DFT results

transition-state theory on HSE06-D3(BJ)//r²SCAN+rVV10 gives the reaction Hf(MeCp)2Me(OMe) → Hf(MeCp)2(OMe)* + Me* (opening one of the surface's Si-O bonds; Hf(MeCp)2Me(OMe) = methoxo(methyl)bis(methylcyclopentadienyl)hafnium) on a-SiO2 surface terminated by 4.1 Si-CH3 nm⁻² (1.45 nm² cell, gas at 10 Pa) (remark: r2SCAN+rVV10 missed its lab check on sticking probabilities; a lower path may exist; may include the release of crowding strain; one patch of a glass that a learned potential made; the slab may have a lower form) a log10 of the net rate per site in s⁻¹, ignoring competing reactions (150 °C) of -19.9, a log10 of the net rate per site in s⁻¹, ignoring competing reactions (250 °C) of -16.9, a log10 of the net rate per site in s⁻¹, ignoring competing reactions (350 °C) of -14.8 and a log10 of the net rate per site in s⁻¹, ignoring competing reactions (450 °C) of -13.3.